First-principles data

According to HSE, a (100)-oriented surface of ferroelectric orthorhombic HfO2 (outermost layer O, subsurface O and Hf, from the bulk band edges) has an E_vac − E_CBM of 2.67 eV. In the lab, HfO2 (phase not stated) shows an electron affinity of 2.5 eV.